According to HSE, the sulfur-oxygen pair (S_Ge–Oᵢ) in Ge (charge-state-specific ground-state geometry) (remark: a charge isn't stable at this strain) has a change in formation energy at +2% biaxial strain in the (001) plane in the most favourable orientation (charge +2, Fermi level at the valence band top) of 149 meV.
At the HSE level, a gallium–antimony divacancy (V_Ga–V_Sb) in GaSb (charge-state-specific ground-state geometry) (remark: a charge isn't stable at this strain; not checked against measurements) shows a change in formation energy at +2% biaxial strain in the (001) plane in the most favourable orientation (charge -2, Fermi level at the valence band top) of -154 meV.
At the HSE level, the palladium-hydrogen pair (Pd_Si–Hᵢ) in Si (charge-state-specific ground-state geometry) (remark: the spin is unsure; it may have changed its form) shows a change in formation energy at +2% biaxial strain in the (001) plane in the most favourable orientation (charge -1, Fermi level at the valence band top) of -447 meV.